Task: estimate the r2SCAN+rVV10 result for the band of the wag of SiH2 bonded to C and Si (mixed with the C-Si stretch of SiH2 bonded to C and Si; one mode per cell) at the reacting site after the step Si2H6(g) → Si2H5* + H* (at the two atoms of one dimer (bare Si and bare C)) on clean Si(001)-(2×1) surface (2.4 nm² surface cell) (remark: not checked against measurements; this method's intensities are noisy on Si and Ge, and weak ones by twofold or more; the product may have lower forms).
Answer: IR intensity per cell with the field normal to the surface 20 km/mol

Task: estimate the rev-vdW-DF2 result for the band of the antisymmetric deformation of CH3 bonded to N (mixed with the antisymmetric deformation of CH3 bonded to C; 5 modes per cell) at the reacting site before the step O-H* + O-Hf(NEtMe)3* → (O)2Hf(NEtMe)2* + HNEtMe (earlier: Hf(NEtMe)4 binds at O-H and loses NEtMe as HNEtMe) on amorphous SiO2 with 4.1 OH per nm² (1.5 nm² cell) (remark: not checked against measurements; one small patch, and a learned potential made the glass).
Answer: IR intensity per cell with the field normal to the surface 5.9 km/mol

Q: What does rev-vdW-DF2 give for the band of the C-C stretch of CH bonded to two C and Hf (mixed with the bend of CH bonded to two C and Hf; C-C stretch of CH3 bonded to C; the 3rd highest in wavenumber of 3 such; one mode per cell) at the reacting site after the step N-H* + Hf(MeCp)2Me(OMe) → N-Hf(MeCp)2(OMe)* + CH4 on (0001) face of beta-Si3N4 carrying 6.0 NH2 sites and 6.0 NH sites per nm² (1.5 nm² surface cell) (remark: not checked against measurements; the product may have lower forms)?
A: The IR intensity per cell with the field normal to the surface is 0.0 km/mol.

Task: estimate the DFT (PBEsol) result for the band of the Si-O stretch of O bonded to Al and Si (mixed with the Al-O stretch of O bonded to Al and Si; one mode per cell) at the reacting site after the step O-H* + SiMe3(NMe2) → O-SiMe3* + HNMe2 on a-Al2O3 (7.2 OH/nm²) (1.1 nm² surface cell) (remark: not checked against measurements; one small patch, and a learned potential made the glass; the product may have lower forms; rough, from few k-points).
Answer: in-plane infrared intensity Ix + Iy per cell 330 km/mol

Q: What does DFT (PBEsol) give for the band of the O-H stretch of hydrogen-bonded OH bonded to Ta (one mode per cell) on a-Ta2O5 (4.7 OH/nm²) (1.3 nm² surface cell) (remark: not checked against measurements; one small patch, and a learned potential made the glass; rough, from few k-points)?
A: The in-plane infrared intensity Ix + Iy per cell is 1800 km/mol.